Computed values

r2SCAN predicts that Ti3AlO in Cmcm, #63 has a density of 4.52 g/cm³, an energy above competing phases of 2 meV/atom, a cohesive energy of 5.48 eV/atom and a states at Fermi level of 0.57 per eV per atom.